First-principles data

crystal & symmetry & method & remark & result \\
\hline
Al$_{4}$Se$_{3}$S & Cm & BEEF-vdW & - & E$_{f}$ -0.77 eV/atom \\
Al$_{7}$AuLa$_{2}$ & P4mm & PBEsol & doubtful: the average over energy may be far from the value at the Fermi level itself, and can even change the other way & DOS near E$_{F}$ (about ±0.2 eV) 0.399 states/eV per atom \\
SnSeTe & P6$_{3}$mc & rVV10 & doubtful: it relaxed to a cell whose proportions differ from the given one's by over 8% & E$_{f}$ -0.16 eV/atom \\
CdMgO$_{2}$ & I$\bar{4}$2d & DSH & - & computed band-gap energy 3.61 eV \\